Simulation summary

compound; case; method; remark; Cl-Ti bond distance [Å]; vertical position with respect to the top non-H surface atom prior to adsorption [Å]
bare Al(111); "Cl atom (in Cl3Ti; bonded to Ti) of the adsorbed product of the step TiCl4 → TiCl3* + Cl*, coverage 0.91 per nm²"; r²SCAN+rVV10; the product may have lower forms; 2.25; 3.0